Computed values

Formula	Case	Functional	Remark	Most stable charge state over the full E_F range of the a-InGaZnO4 bandgap [e]
V_O with added F near the a-Al2O3/a-InGaZnO4 interface	2.5 Å into the amorphous InGaZnO4 from interface 2	HSE06	one site in one model; shallow levels aren't counted	1
an O vacancy with added F near the interface of amorphous SiO2 on amorphous InGaZnO4	2.2 Å into the amorphous InGaZnO4 from interface 2	HSE06	one site in one model; shallow levels aren't counted	1
oxygen vacancy (V_O) close to the interface between amorphous HfO2 and amorphous InGaZnO4	1.8 Å into the amorphous HfO2 from interface 2, at a site bonded to 3 Hf	HSE06	one site in one model; shallow levels aren't counted; the defect moves or rebonds away from this site; a lower structure may be missing	2